First-principles data

Task: estimate the r²SCAN result for Hf_Si near the interface of SiO2 with the polar (0001) and (000-1) faces of 4H-SiC (2.5 Å into the amorphous SiO2 from interface 2, the C face, (000-1), of 4H-SiC against SiO2, at a site bonded to 1 C + 3 O) (remark: one site in one model; a metastable level in HSE06; includes a wider rearrangement of the stack; its rebonding leaves an atom further out short of a bond; the same calculation in HSE06 missed its lab check).
Answer: ε(+1/0) − E_VBM, 4H-SiC 1.33 eV and ε(0/-1) − E_VBM, 4H-SiC 0.72 eV

Q: What does ωB97M-V/SMD//B3LYP-D4 with no outer waters give for aqueous-phase [Pb(C6H6O7)(H2O)5] (distorted pentagonal pyramidal, singlet, ligand bound by 1 carboxyl O, protonated at alcohol O and carboxyl O; ligand, in any protonation state: citrate)?
A: The Pb–O(carboxyl) Wiberg bond index is 0.36, the lowest Pb–OH2 Wiberg bond index is 0.15 and the largest Wiberg index between lead and any aqua ligand is 0.20.

Q: What does ωB97X-D3(BJ) give for the gas-phase oxidative addition of GeH4 to Pt(CH3)2(CO)2 to form PtH(GeH3)(CH3)2(CO)2?
A: The Ge–H distance in the product (broken bond) is 2.72 Å, the Mayer bond order of the broken Ge-H bond in the product is 0.09, the new Pt–Ge bond length in the product is 2.42 Å, the Mayer bond order between the newly bonded Pt and Ge atoms in the product is 0.74, the new Pt–H bond length in the product is 1.63 Å and the Mayer bond order between the newly bonded Pt and H atoms in the product is 0.72.

Task: estimate the harmonic transition-state theory on optB88-vdW//rev-vdW-DF2 result for the reaction of HfBr* with H* forming Hf* and HBr* on Hf/N-terminated HfN(100) (remark: the same calculation in rev-vdW-DF2 missed its lab check on barriers; freeing the products takes more than this barrier; probably too high; only an estimate, as no saddle converged; a reactant or product has no intact minimum).
Answer: log₁₀(k_1/s⁻¹), forward step, per site with θ = 1 for each adsorbed reactant, T = 200 °C -20.9, log₁₀(k_1/s⁻¹), forward step, per site with θ = 1 for each adsorbed reactant, T = 300 °C -14.7 and log₁₀(k_1/s⁻¹), forward step, per site with θ = 1 for each adsorbed reactant, T = 400 °C -10.3

Task: estimate the G0W0@ωB97X-D3(BJ)//ωB97X-D3(BJ) result for gaseous FeCl(CO)2 (name: dicarbonylchloroiron) (remark: not checked against measurements; a ground state's spin is unsure).
Answer: negative of the energy of occupied level 7 relative to vacuum, counted from the highest, degenerate levels grouped 10.6 eV, negative of the energy of occupied level 8 relative to vacuum, counted from the highest, degenerate levels grouped 11.2 eV, negative of the energy of occupied level 9 relative to vacuum, counted from the highest, degenerate levels grouped 11.3 eV, negative of the energy of occupied level 10 relative to vacuum, counted from the highest, degenerate levels grouped 11.7 eV, negative of the energy of occupied level 11 relative to vacuum, counted from the highest, degenerate levels grouped 12.0 eV and negative of the energy of occupied level 12 relative to vacuum, counted from the highest, degenerate levels grouped 12.2 eV

Q: What does r²SCAN+rVV10 give for the band of the Al-O stretch of OH bonded to two Al and Zn (one mode per cell) at the reacting site after the step O-SiMe3* + ZnEt2 → O-ZnEt* + SiMe3Et (earlier: SiMe3(NMe2) binds at O-H and loses NMe2 as HNMe2) on surface-hydroxylated α-Al2O3(0001) with bridge-bonded OH at an areal density of 15.3 nm⁻² (cell area 1.4 nm²) (remark: not checked against measurements; the product may have lower forms; less sure, as it couples to atoms that were held)?
A: The infrared intensity per cell for polarization perpendicular to the surface is 12 km/mol.

Task: estimate the r²SCAN on HSE06 geometries result for N_O-N_O in cubic indium oxide (charge +2, spin 1, about C2 symmetry, nucleus: O with 4 In at 2.10 to 2.28 Å, 3.25 Å from the atom with the most spin, mean of 2 alike).
Answer: ¹⁷O quadrupolar coupling constant C_Q -1.55 MHz and net spin within the atom's Voronoi cell 0.015 electrons

Q: What does ωB97X-D3(BJ) give for the gas-phase proton-transfer reaction TiI4 + PH3 → Ti(PH2)I3 + HI?
A: The length of the reacting Ti–I bond in the first reactant is 2.49 Å, the Mayer bond order in reactant 1 of the Ti–I bond involved in the reaction is 1.33, the Hirshfeld charge of Ti in the first reactant is 0.17 e, the H–P interatomic distance for the bond undergoing reaction in the second reactant is 1.42 Å and the Mayer bond order (MBO) of the reactive H–P bond in the second reactant is 0.98.

Q: What does HSE06-D3(BJ)//r²SCAN+rVV10 give for the reaction O-H* + O-Sn(iPr)(NMe2)2* → (O)2Sn(iPr)(NMe2)* + HNMe2 (later ligand exchange; following O-H* + Sn(iPr)(NMe2)3 → O-Sn(iPr)(NMe2)2* + HNMe2; the grafted Sn is bonded to one O of the surface) on a-SiO2 slab with a surface OH concentration of 4.1 per nm² (1.45 nm² supercell) (remark: may be largely strain; one patch of a glass that a learned potential made)?
A: The computed energy gap of the reacted thin slab including surface states once any gaseous product has left is 4.37 eV, the highest occupied level of the slab relative to the vacuum level after the reaction and removal of any gaseous product is -6.08 eV and the vacuum-referenced LUMO level of the slab after the step and desorption of any gaseous product is -1.71 eV.

Q: What does ωB97M-V/SMD//B3LYP-D4 give for the second TS in the HF2⁻ cleavage of the Si-O bond of Si(CH3)(OH)2-OSiH3 in water (cluster model of low-k organosilicate) (2 further explicit waters, etchant at 1 mol/L, associative path; at this point: Si-O breaks and H transfer)?
A: The Wiberg index of the scissile Si–O bond to the leaving group is 0.35, the q_IAO(central Si) is 1.82 e and the IAO charge on the leaving O is -0.92 e.

Q: What does PBEsol give for the band of the symmetric Mo-O stretch of O bonded to La and Mo (one mode per cell) at the reacting site after the step MoO2Cl2 → MoO2Cl* + Cl* on clean h-La2O3(0001) surface (cell area 1.2 nm²) (remark: the product may have lower forms)?
A: The average bond length for the stretching mode is 1.769 Å.

Task: estimate the r²SCAN result for C_Ge-F_i in diamond-cubic germanium (No. 227) (at the measured lattice, charge +1, Cs symmetry, local vibrational mode: the 4th highest of 4).
Answer: harmonic isotopic shift Δν relative to ¹²C on ¹³C labeling of the defect's C atom -18.0 cm^-1

Task: estimate the TASK on r²SCAN geometries result for anatase TiO2 (I41/amd) doped with W on 3.12% of the Ti sites (9.1×10²⁰ cm⁻³) (periodically doped with neutral impurities, r2SCAN cell parameters from before doping, excluding SOC) (remark: not checked against measurements).
Answer: free electrons per dopant 2

Task: estimate the HISS result for interstitial H atom in the vicinity of the a-HfO2/a-In2O3 interface (on the a-In2O3 side, 0.6 Å from interface 1, bonds: 1 O at charge +1, 2 Hf and 1 In at charge -1) (remark: one site in one model; a metastable level in HSE06; the same calculation in HSE06 missed its lab check).
Answer: 0/-1 CTL referenced to the VBM of amorphous In2O3 1.31 eV

Task: estimate the DD-PBE0 on HSE06 geometries result for the point defect Pb_Zn in wurtzite zinc oxide (charge +1, spin 1/2, about C3v symmetry, nucleus: O with 3 Zn at 2.00 to 2.01 Å and 1 Pb at 2.19 Å, 2.19 Å from the atom with the most spin, mean of 4 alike).
Answer: Fermi contact hyperfine coupling a_iso of ¹⁷O -85.5 MHz, anisotropic part b of the ¹⁷O hyperfine interaction (A∥ = a_iso + 2b) -27.5 MHz, ¹⁷O quadrupolar coupling constant C_Q -2.03 MHz and net spin within the atom's Voronoi cell 0.163 electrons

Task: estimate the r²SCAN result for Re at the Σ5 (310)[001] symmetric tilt grain boundary in fcc Cu (one solute atom per 0.81 nm²) (remark: not checked against measurements).
Answer: free-surface segregation energy, ΔE_seg^FS, relative to substitutional solute in bulk Cu, with the solute where cleavage leaves it (negative = segregation favored) 0.93 eV